First-principles data

crystal	system	theory	remark	C_Q(¹⁷O) [MHz]
amorphous InGaZnO4	O atom (bonded to 2 In, 1 Ga and 1 Zn; 3.89 Å from the defect) at interstitial H (charge -1; as H on metal; nearest metals Ga at 1.5 Å, Zn at 2.3 Å, Ga at 2.5 Å, Ga at 2.9 Å and Zn at 3.0 Å)	LAK on r2SCAN geometries	such values missed their lab check; a learned potential made the glass; the structure isn't a minimum in HSE06; usually not the lowest form at this charge	1.81
amorphous In-Ga-Zn-O (In:Ga:Zn = 2:1:1)	O atom (bonded to 1 In and 2 Ga; 3.15 Å from the defect) at an O vacancy holding one H (charge -1; as H on metal; the missing O was bonded to 3 In and 1 Zn; nearest metals Ga at 1.6 Å, In at 1.7 Å, In at 2.4 Å, Zn at 3.0 Å and In at 3.6 Å)	LAK on r2SCAN geometries	such values missed their lab check; a learned potential made the glass; metals trap two of the electrons, and in HSE06 such forms are almost never as stable as charge +1; the sign means little, as η is near 1	-4.49